Simulation summary

Q: What does DFT (r2SCAN) give for Mg2Si (Fm-3m)?
A: The magnetic moment is 0.00 μB per atom.

Task: estimate the Meep, on r2SCAN with the gap of HSE06 result for DyBi2O4I (P4/mmm).
Answer: 193 nm extinction ratio as a wire-grid polarizer 28.4 dB and wire-grid transmittance T at λ = 193 nm 28 %

Task: estimate the strained cells' levels (r2SCAN, without spin-orbit coupling) result for cubic In1 Li1 Pd1 Zr1 (#216) (temperature: 600, bands: hse06, carriers: holes, doping: 19).
Answer: hole deformation potential Ξh 1.2 eV

Q: What does r2SCAN+rVV10 give for the tetragonal As4 Si3(100) surface (#121)?
A: The γ_surf is 0.94 J m-2.

Task: estimate the DFT (r2SCAN) result for BaGeAs2 (I-42d).
Answer: formation energy from the elements -0.71 eV atom⁻¹

Task: estimate the DFT (r2SCAN) result for the tetragonal B2 C1 Ni2 Sc1(110) surface (#123) (spin-restricted).
Answer: γ_surf 1.95 J m-2

Task: estimate the r2SCAN+rVV10 result for the tetragonal Bi1 Ga1 Mg1 S4(100) surface (#126).
Answer: γ_surf 0.36 J m-2

Task: estimate the DFT (r2SCAN) result for trigonal B3 Lu3 N1 (#164).
Answer: incompressibility 150 GPa

Q: What does DFT (r2SCAN) give for orthorhombic Ag1 Te3 Ti1 Tl1 (#63)?
A: The calculated energy band gap is 0.00 eV.

Task: estimate the r2SCAN+U result for tetragonal F10 K4 Ni3 (#139).
Answer: formation energy from the elements -2.71 eV atom⁻¹

Task: estimate the r2SCAN+rVV10 result for monoclinic As1 O3 Sb1 (#14).
Answer: incompressibility 19 GPa

Task: estimate the r2SCAN+rVV10 result for the monoclinic Mo4 S7(001) surface (#6).
Answer: γ_surf 0.17 J m-2